DFT results

Si(100)-(2×1), with one H on each dimer atom, etch step (*Si)2SiF2 + HF(g) → (*Si)SiF3 + *SiH (HF breaking the Si-Si back bond; once the site has reacted with 1 HF), 1.18 nm² cell; ωB97M-V//r2SCAN+rVV10 with a CCSD(T) cluster correction (remark: not checked against measurements); energy of adsorption before the reaction step (negative if bound) -0.26 eV; ΔE_rxn (separated reactants → product) -1.27 eV
α-cristobalite SiO2(101) surface with a single-silanol density of 4.9 nm⁻², reaction O-H* + Mn(EtCp)2 → O-Mn(EtCp)* + EtCpH (first ligand exchange), lateral cell area of 1.63 nm²; rev-vdW-DF2//r2SCAN+rVV10 (remark: r2SCAN+rVV10 missed its lab check on barriers; a higher saddle may lie on the way; a spin crossing wasn't calculated; the gas's spin state is unsure); apparent activation energy (TS relative to the separated reactants) -0.53 eV
monoclinic HfO2 [P21/c], interstitial Ir, net spin 0 μB at charge +3 and 1 μB at charge +2; HSE06 (remark: a lower electronic state was found; the host also self-traps holes; such barriers missed their lab check, and real ones can be far lower); classical hole capture barrier at charge +2 from the configuration coordinate diagram 0.00 eV; hole capture barrier from Marcus theory (initial charge state +2) 0.01 eV
monoclinic IGZO [P2/m], O interstitial complexed with an Al dopant on a Zn site, Ga/Zn row ordering, q = +1, O site with 2 Ga neighbors at 1.89–1.90 Å and 2 Zn neighbors at 1.99–2.34 Å; r²SCAN (remark: such values missed their lab check); O 1s binding energy shift relative to defect-free bulk in the initial-state approximation (single atom 1.0 Å from the defect centre) 2.35 eV; O 1s binding energy shift relative to defect-free bulk in the initial-state approximation (single atom 1.8 Å from the defect centre) 0.04 eV; O 1s binding energy shift from the defect-free crystal in the initial-state approximation, for one atom 2.0 Å from the defect centre (lower value of 2 site types at this distance) 0.25 eV; initial-state ΔE_B(O 1s) w.r.t. perfect crystal (one atom at r = 2.0 Å from defect center, higher-valued of 2 site types at this r) 2.01 eV; O 1s binding energy shift relative to defect-free bulk in the initial-state approximation (single atom 2.1 Å from the defect centre) 0.40 eV; O 1s binding energy shift relative to defect-free bulk in the initial-state approximation (single atom 2.8 Å from the defect centre) 0.30 eV
alpha-Ti [P63/mmc], Zn on Ti's site next to a vacancy of Ti, in the lowest form on its migration path; RPBE (remark: a rival form or path lies close; the same calculation in PBEsol missed its lab check); minimum principal component of the elastic dipole tensor (positive = expansive) -7.8 eV; intermediate eigenvalue of the elastic dipole tensor (positive for lattice expansion) -6.4 eV; largest principal value of the elastic dipole tensor (positive for lattice expansion) -4.7 eV
O interstitial solute at the 22° (10 -9 -1 7)/(5 -11 6 7) asymmetric GB in hcp-Ru, site ranked 3 of 136 by stability with a machine-learned interatomic potential (1 = most stable), 0.84 solute atoms/nm²; LAK + Landauer transport (remark: the same calculation in r2SCAN missed its lab check on pure metals' clean boundaries; the solute changed the boundary's structure); solute contribution to the specific grain boundary resistance -0.020 fΩ m²; areal resistance 0.644 fΩ m²; mean reflection coefficient for electrons arriving from the (10 -9 -1 7) grain 50.0 %; mean reflection coefficient for electrons arriving from the (5 -11 6 7) grain 51.2 %; areal Landauer conductance 0.7862 ×10¹⁵ S/m²
single Cu atom on freestanding 1T-TiS2 monolayer with two S vacancies at nearest sites on opposite faces; r2SCAN+rVV10 (remark: this method missed its lab check; includes a lasting relaxation of the sheet; the empty opening is metastable); E_b at the lowest-energy site, relative to the free atom (positive = bound) 3.67 eV; transition-state energy relative to the isolated atom, for passage through the sheet -2.61 eV; relative energy of the deepest site (zero: Cu atom in its bulk) 0.46 eV; transition-state energy for passing through the sheet, relative to bulk Cu 1.53 eV; energy relative to an adatom on the pristine sheet at its deepest site -0.10 eV; energy relative to an adatom on the pristine sheet at the transition state for passing through 0.97 eV
cadmoselite (cadmium selenide), Cu interstitial defect; r2SCAN+rVV10 with HSE06 band edges (remark: a lower state may be missing); most positive stable charge state 1 e; minimum stable charge q_min 0.00 e
surface reaction Mo(OH)F4(ads) + H(ads) → MoF4(ads) + H2O(ads) on Mo(110); rev-vdW-DF2 (remark: this method missed its lab check; a lower path, on which other bonds change too, may exist); E_a relative to separately adsorbed reactants 1.80 eV